DFT results

When tetragonal EuNiGa<sub>6</sub> in P4/mmm is calculated with PBEsol, the density is 7.506 g/cm³, the mean distance to the nearest neighbour is 2.536 Å, the lattice constant a is 4.188 Å, the lattice constant c is 7.934 Å and the mean distance from the Eu site to its 16 nearest neighbours is 3.293 Å.

We ran PBEsol on tetragonal PtPd<sub>3</sub>Fe<sub>4</sub> in I4/mmm (spins antiparallel between neighbouring (100) planes) and found that its density is 11.59 g/cm³ and its mean distance to the nearest neighbour is 2.614 Å.